DFT results

BiAgBr4 [P2/m]; r2SCAN+rVV10; volume: 31.0 Å^3/atom
HfNpS4 [C2/m]; r2SCAN+rVV10; volume: 24.9 Å^3/atom
AgNiSr2 [Amm2]; r²SCAN; volume: 28.5 Å^3/atom
Zr6Pt2P [P-62m]; r²SCAN; volume: 19.8 Å^3/atom
CrNi2 [Cmcm]; r²SCAN; volume: 11.1 Å^3/atom
PdNaIO6 [P312]; r²SCAN; volume: 13.0 Å^3/atom
Ti6OS2 [C2/m]; r²SCAN; volume: 13.5 Å^3/atom
MnYGe2 [Cmmm]; r²SCAN; volume: 19.1 Å^3/atom
PuU3N4 [Cmmm]; r²SCAN; volume: 14.9 Å^3/atom
Pm2TlLiS4 [Cmcm]; r2SCAN+rVV10; volume: 24.8 Å^3/atom
Zn7W [Fm-3m]; r²SCAN; volume: 14.3 Å^3/atom
CoPd2Pt9 [P4/mmm]; r²SCAN; volume: 14.9 Å^3/atom
Au4CuCa2Ge3 [P-4m2]; r²SCAN; volume: 20.0 Å^3/atom
C10H12Cl2N2Si [C2/c]; r2SCAN+rVV10; volume: 10.6 Å^3/atom
Zn2Rh5Zr [I4/mmm]; r²SCAN; volume: 14.3 Å^3/atom
Mn5Te8 [C2/m]; r2SCAN+rVV10; volume: 26.0 Å^3/atom